DFT results

1. interstitial C inside the layer in free-standing monolayer 2H-MoTe2: r2SCAN+rVV10 + SOC (remark: such values missed their lab check) transition level above valence band (+2/+1) -0.37 eV, transition level below conduction band (+2/+1) 1.41 eV, transition level relative to the vacuum level (+2/+1) -5.32 eV, transition level above valence band (+1/0) -0.02 eV, transition level below conduction band (+1/0) 1.06 eV, transition level relative to the vacuum level (+1/0) -4.97 eV
2. Dy₂O₃ (dysprosium(III) oxide) [Ia3̄, No. 206], Mo_Dy center, Wyckoff 8a site, 6-fold coordinated by O, mean neighbour distance 2.28 Å: r2SCAN with HSE06 band edges (remark: less sure for a partly filled d or f shell; the host's gap may be too narrow) transition level above valence band (+3/+2) 2.08 eV, transition level below conduction band (+3/+2) 3.37 eV, transition level above valence band (+2/+1) 2.77 eV, transition level below conduction band (+2/+1) 2.68 eV, transition level above valence band (+1/0) 3.29 eV, transition level below conduction band (+1/0) 2.16 eV